- GaCuV2 [P4/mmm]: LDA theoretical band gap 0.00 eV
- antimony(III) oxyfluoride [Pna21]: PBEsol+D3(BJ) theoretical band gap 3.48 eV
- TeSe2 [P41212]: HSE06 theoretical band gap 1.11 eV
- magnesium sulfide [P42/mnm], +1% biaxial strain in the (110) plane: DSH theoretical band gap 5.39 eV
- Ir2RhTa [P4/mmm]: TM theoretical band gap 0.00 eV
- SnBa3Te4 [Pm-3m]: M08-HX theoretical band gap 3.92 eV
- Li2NaP [R3m]: PBEsol+D3 theoretical band gap 0.51 eV
- MgZn3S2Te2 [C2], -1.6% uniaxial strain along [100]: HSE06 theoretical band gap 2.59 eV
- CdHgTe2 [P3m1]: HSEsol theoretical band gap 0.00 eV
- HgMgSi2Sb4 [I-4]: HSE06 theoretical band gap 0.86 eV
- LiSr2CuO4 [P4/mmm]: PBEsol+U+D3(BJ) (remark: doubtful: the gap is so narrow that the bands may be crossed or inverted) theoretical band gap 0.13 eV
- NbTaIn2O8 [P2], -0.75% biaxial strain in the (010) plane: N12-SX theoretical band gap 5.18 eV